Calculated properties

## three-step thermal ALD of Ni₂Al₃ with Ni(PF₃)₄, AlI₃ and H₂ pulses, in that order, on Al-terminated Ni₂Al₃(101̄1), doses: 10 Pa for 2 s then 100 Pa for 10 s then 100 Pa for 10 s, with 5 s purges
a mean-field microkinetic model on rev-vdW-DF2 (worse than guessing on published processes) results
remark: this model missed its lab check; no growth of Ni2Al3; that may be false, as this functional puts deposition too far uphill
net per-cycle Al growth at 400 °C: 0.00 atoms/nm²
net per-cycle Ni growth at 400 °C: 0.00 atoms/nm²